At the r²SCAN level, Ta2Si (ditantalum silicide) (I4/mcm, tetragonal) (species: Mg, start: crystal) shows an energy released on reaction with solid magnesium of 0.00 eV per Mg atom and a mass of Mg taken up in step 1 relative to initial sample mass of 0.0 %.
According to r²SCAN, UNiAs2 (P4/nmm, tetragonal) (remark: the crystal is unstable) has an energy released on reaction with solid magnesium of 1.17 eV per Mg atom.
At the r²SCAN level, Sc2FeSi2 (C2/m, monoclinic) shows an energy released on reaction with solid magnesium of 0.00 eV per Mg atom and a mass of Mg taken up in step 1 relative to initial sample mass of 0.0 %.
At the r²SCAN level, Zr6ZnTl (Pm-3) (remark: the crystal is unstable) shows an energy released on reaction with solid magnesium of 0.12 eV per Mg atom.
According to r²SCAN, La9In3O2 (P-3m1, trigonal) (remark: the crystal is unstable) has an energy released on reaction with solid magnesium of 0.36 eV per Mg atom.
At the r²SCAN level, Hf8N5 (P-4m2, tetragonal) (remark: the crystal is unstable) shows an energy released on reaction with solid magnesium of 0.07 eV per Mg atom.
At the r²SCAN level, body-centered cubic vanadium shows an energy released on reaction with solid magnesium of 0.00 eV per Mg atom and a mass of Mg taken up in step 1 relative to initial sample mass of 0.0 %.
According to r²SCAN, SiB3 (Imma) has an energy released on reaction with solid magnesium of 1.31 eV per Mg atom and a mass of Mg taken up in step 1 relative to initial sample mass of 10.0 %.
According to r²SCAN+rVV10, BiMgNi2O6 (R3) (remark: the crystal is unstable) has an energy released on reaction with solid magnesium of 6.87 eV per Mg atom.
At the r²SCAN level, rock-salt ScN (Fm-3m) shows an energy released on reaction with solid magnesium of 0.00 eV per Mg atom and a mass of Mg taken up in step 1 relative to initial sample mass of 0.0 %.
At the r²SCAN level, La2Ga6Al (Amm2, orthorhombic) (remark: the crystal is unstable) shows an energy released on reaction with solid magnesium of 5.05 eV per Mg atom.
According to r²SCAN, NdCu2Al5 (Immm, orthorhombic) has an energy released on reaction with solid magnesium of 0.14 eV per Mg atom and a mass of Mg taken up in step 1 relative to initial sample mass of 6.0 %.